Calculated properties

ferroelectric orthorhombic hafnium oxide, H-Ti pair (Hᵢ–Ti_Hf), charge -3, spin 1, about C1 symmetry, nucleus: H with 2 Hf at 1.96 to 1.97 Å and 2 O at 2.15 to 2.17 Å, part of the defect, 2.62 Å from the atom with the most spin
functional: PBEsol on HSE06 geometries
remark: the electron may be partly the host's own
isotropic ¹H hyperfine coupling a: -1.82 MHz
axial ¹H hyperfine coupling b (A∥ = a + 2b): 3.95 MHz
net spin on the atom (in its Voronoi cell): 0.026 electrons